With r2SCAN, we obtain for MgPt7 (Fm-3m) a calculated energy band gap of 0.00 eV.
With r²SCAN's bands fitted to HSE06's (with spin-orbit coupling), we obtain for K2MgSb2Sr (Pmc21) a band-gap energy of the bands employed, from HSE06 with spin-orbit coupling (SOC) of 1.17 eV.
With r²SCAN+rVV10, we obtain for Cu4InZr (F-43m) a density of 8.86 g/cm^3, a ΔE vs. competing phases of 26 meV atom⁻¹, an E_coh of 4.36 eV per atom and a Fermi-level density of states of 0.52 per eV per atom.
With r2SCAN, we obtain for BaGdPd4Si4 (P4/mmm) a shear modulus μ of 42 GPa and an E of 107 GPa.